antipolar orthorhombic (Pbca) HfO2 co-doped with 9.38 cat.% Ga and 9.38 cat.% P (fully relaxed, single Hf26Ga3P3O64 SQS) was studied in HSE06 on r²SCAN+rVV10 geometries (remark: not checked against measurements), where its relative energy (monoclinic phase = 0) equals 195.1 meV per formula unit.
aluminum and molybdenum co-doped tetragonal-phase ZrO2 (P42/nmc), at 12.5% and 6.25% of cation sites, respectively (fully relaxed, single Zr26Al4Mo2O64 SQS) was studied in r²SCAN+rVV10 (remark: this method missed its lab check; the monoclinic phase is strongly distorted; the tetragonal cell is distorted, and is tetragonal only on average), where its relative energy (monoclinic phase = 0) equals -12.3 meV per formula unit.